Simulation summary

## perovskite LaNiO3 [R-3c], Fe_Ni defect, 1 out of 8
HSE06 results
remark: doubtful: the cells may differ in a second way, such as a distortion that only some of them made, so their differences needn't come from the stated change
mean density of states in a window of roughly ±0.4 eV centred on E_F: 0.056 states/eV per atom
largest single-site spin moment (m_max): 3.865 μB

## SrCaCu2P2 [P-3m1]
r2SCAN-L results
remark: doubtful: the average over energy may be far from the value at the Fermi level itself, and can even change the other way
mean density of states in a window of roughly ±0.4 eV centred on E_F: 0.152 states/eV per atom

## CaY3 [P-6m2]
HSE06 results
mean density of states in a window of roughly ±0.2 eV centred on E_F: 1.111 states/eV per atom
average Fermi velocity: 1.686 10⁵ m/s

## YWN3 [Ama2]
r2SCAN results
heat of formation: -1.20 eV atom⁻¹

## Sc3ZnGa2 [P-3m1], Pb_Ga defect (site 2 of 3), 1 out of 12
LDA results
remark: doubtful: it includes the strain energy of another functional's geometry
substitution energy: 0.77 eV

## CoNi6Ge4 [P3m1], V_Ge^{0} defect (next to 10 Ni), calculated in a cell of 33 atoms
r2SCAN results
average outward breathing displacement of the defect's nearest neighbours: -0.068 Å
largest atomic shift in the host crystal: 0.986 Å

## Ba8V7O22 [R-3m], Mo substituting for V (site 4 of 4), 1 in 7
r2SCAN+D3(BJ)-ATM results
mean density of states in a window of roughly ±0.4 eV centred on E_F: 0.288 states/eV per atom
degree of spin polarisation around E_F: 87.51 %
net spin magnetisation per cell: 8 μB
largest single-site spin moment (m_max): 1.768 μB

## Ga2PBi [I-42d]
N12 results
remark: doubtful: the k-points may have missed a band edge, or a crossing of bands
calculated energy gap between occupied and unoccupied states: 0.184 eV

## Mg4IrPtAl2 [P-6m2]
r2SCAN results
a-axis lattice constant: 4.344 Å
c-axis lattice parameter: 8.594 Å

## LaZn5Ga2 [Immm], Sn_Ga defect, 1 out of 8
r2SCAN+D3(BJ)-ATM results
remark: doubtful: it includes the strain energy of another functional's geometry
substitution energy: 0.53 eV

## Y2RuNi [P4/mmm]
PBEsol+DMFT results
long-time d-shell moment in the paramagnet (maximum over sites): 0.054 μB
max. instantaneous d moment: 1.441 μB
m*/m_band: 1.206

## Ca2AgIn (110) [Fm-3m], 7.9 Å thin film
PBEsol results
mean nearest-neighbour distance: 3.140 Å
separation of the film's two opposite outermost atomic planes: 5.320 Å
smallest interatomic separation: 2.982 Å

## MgRhSb [F-43m]
LDA results
mean density of states in a window of roughly ±0.2 eV centred on E_F: 0.587 states/eV per atom
average Fermi velocity: 7.194 10⁵ m/s

## Hf5Cu3 [P4/mmm], neutral Hf vacancy (site 3 of 3), 32-atom cell, Hf-rich
r2SCAN results
defect formation enthalpy ΔH_f: 3.56 eV

## Y2Hf2N3 (001) [C2/m], 5.5 Å thin film
r2SCAN results
electron work function: 3.67 eV

## Cr2Pd6Ni [Fmmm]
PBEsol results
remark: not the ground state; without LO-TO splitting
highest phonon wavenumber at q = 0 (without LO–TO splitting): 261 cm-1